{"formula": "near-interface V_O, monoclinic HfO2(001) on amorphous SiO2", "case": "site in the amorphous SiO2 film, 4.6 Å off interface 2, CN = 2 (Si)", "xc": "TASK", "remark": "one site in one model; a metastable level in HSE06; the same calculation in HSE06 missed its lab check", "trap energy above the monoclinic HfO2 valence band, +1/0 transition [eV]": 0.76}